Simulation summary

GaS (R-3m) | an independent-particle absorption spectrum (r2SCAN+rVV10, shifted to HSE06's gap) | birefringence at 589 nm: 0.017 | refractive index at 589 nm: 2.62 | calculated height of the onset of absorption above the band gap: 0.37 eV [expt.: GaS (P63/mmc): refractive index 2.715 (at 633 nm)]
HgBaS2 (R-3m) | an independent-particle absorption spectrum (r2SCAN+rVV10, shifted to HSE06's gap) | birefringence at 589 nm: 0.506 | refractive index at 589 nm: 2.06 | calculated height of the onset of absorption above the band gap: 0.65 eV
NaZnP (P4/nmm) | an independent-particle absorption spectrum (r2SCAN+rVV10, shifted to HSE06's gap) | birefringence at 589 nm: 0.228 | refractive index at 589 nm: 3.10 | calculated height of the onset of absorption above the band gap: 0.53 eV
Cd2HgBr6 (C2/m) | an independent-particle absorption spectrum (r2SCAN+rVV10, shifted to HSE06's gap) | birefringence at 589 nm: 0.035 | refractive index at 589 nm: 2.14 | calculated height of the onset of absorption above the band gap: 0.46 eV